Calculated properties

With r2SCAN, we obtain for an O atom (bonded to 3 In and 1 Ga; 3.93 Å from the defect) at an O vacancy (charge +2; the missing O was bonded to 2 In and 1 Ga; nearest metals In at 2.2 Å, In at 2.5 Å, Ga at 3.0 Å, Ga at 3.1 Å and In at 3.3 Å) in amorphous oxide with a metal composition of In:Ga:Zn = 3:1:2 (remark: such values missed their lab check; a learned potential made the glass; includes a lasting rearrangement of the glass) an oxygen-17 quadrupolar coupling C_Q of 3.19 MHz and a quadrupolar asymmetry of 0.43.

With r2SCAN, we obtain for an O atom (bonded to 1 In and 2 Ga at 1.86 to 2.33 Å) in InGaZnO4 in the amorphous phase (no defects, quench #8) (remark: such values missed their lab check; a learned potential made the glass) an oxygen-17 quadrupolar coupling C_Q of 6.22 MHz and a quadrupolar asymmetry of 0.45.

With r²SCAN with semicore states, we obtain for an O atom (bonded to 1 In and 3 Zn at 1.91 to 2.24 Å) in amorphous ternary oxide containing indium and zinc in a mole ratio of 1 to 3 (no defects, quench #3) (remark: such values missed their lab check; a learned potential made the glass) an oxygen-17 quadrupolar coupling C_Q of 2.11 MHz.

Calculations on an O atom (bonded to 3 In and 1 Zn; 3.65 Å from the defect) at interstitial H (charge -1; as a hydroxyl; nearest metals Zn at 2.2 Å, Zn at 2.4 Å, In at 2.6 Å, In at 2.6 Å and In at 2.7 Å) in amorphous ternary oxide containing indium and zinc in a mole ratio of 1 to 1 with HSE06 on r²SCAN geometries (remark: such values missed their lab check; a learned potential made the glass; metals trap two of the electrons, and in HSE06 such forms are almost never as stable as charge +1; includes a lasting rearrangement of the glass; the sign means little, as η is near 1) yield an oxygen-17 quadrupolar coupling C_Q of -2.52 MHz.

Calculations on an O atom (bonded to 2 In, 1 Ga and 1 Zn; 3.24 Å from the defect) at an O vacancy (charge 0; the missing O was bonded to 2 In and 1 Ga; nearest metals In at 2.2 Å, In at 2.3 Å, Ga at 2.9 Å, In at 3.0 Å and Zn at 3.4 Å) in amorphous oxide with a metal composition of In:Ga:Zn = 2:3:1 with r2SCAN (remark: such values missed their lab check; a learned potential made the glass; it may ionize in a larger cell) yield an oxygen-17 quadrupolar coupling C_Q of -2.97 MHz and a quadrupolar asymmetry of 0.39.

Calculations on an O atom (bonded to 1 In and 2 Ga; 2.95 Å from the defect) at interstitial H (charge -1; as H on metal; nearest metals In at 1.8 Å, Ga at 2.1 Å, Ga at 3.1 Å, Ga at 3.4 Å and Ga at 3.7 Å) in amorphous ternary oxide containing indium and gallium in a mole ratio of 1 to 2 with HSE06 on r²SCAN geometries (remark: such values missed their lab check; a learned potential made the glass; usually not the lowest form at this charge) yield an oxygen-17 quadrupolar coupling C_Q of 5.14 MHz.

With HSE06 on r²SCAN geometries, we obtain for an O atom (bonded to 1 Ga and 3 Zn; 3.72 Å from the defect) at interstitial H (charge -1; as H on metal; nearest metals Zn at 1.6 Å, Zn at 1.7 Å, Zn at 2.9 Å, Ga at 3.0 Å and Zn at 3.2 Å) in amorphous ternary oxide containing gallium and zinc in a mole ratio of 1 to 2 (remark: such values missed their lab check; a learned potential made the glass; usually not the lowest form at this charge) an oxygen-17 quadrupolar coupling C_Q of -1.82 MHz.

Calculations on an O atom (bonded to 2 Ga and 1 Zn; 2.85 Å from the defect) at interstitial H (charge -1; as a hydroxyl; nearest metals Zn at 2.5 Å, Zn at 2.5 Å, Zn at 2.6 Å, Ga at 2.7 Å and In at 2.8 Å) in amorphous oxide with a metal composition of In:Ga:Zn = 1:1:2 with LAK on r²SCAN geometries (remark: such values missed their lab check; a learned potential made the glass; metals trap two of the electrons, and in HSE06 such forms are almost never as stable as charge +1; includes a lasting rearrangement of the glass) yield an oxygen-17 quadrupolar coupling C_Q of 5.56 MHz.